DFT results

We ran rev-vdW-DF2 on bromargyrite (silver bromide) and found that its isotropic shear modulus is 10.1 GPa, its isotropic Young's modulus is 28.1 GPa, its isotropic Poisson's ratio is 0.398, its elastic constant C11 is 69.8 GPa, its elastic constant C12 is 33.8 GPa and its elastic constant C13 is 33.8 GPa. Experimentally, AgBr (Fm-3m) has a shear modulus of 8.89 GPa (rock salt, 298 K, Hill average of single-crystal constants, ultrasonic pulse), a Young's modulus of 25.3 GPa, a Poisson's ratio of 0.399 (rock salt, single crystal, 300 K, Hill average of measured single-crystal constants, ultrasonic pulse), a C11 of 56.3 GPa (cubic, single crystal, 298 K) and a C12 of 32.8 GPa (rock salt, single crystal).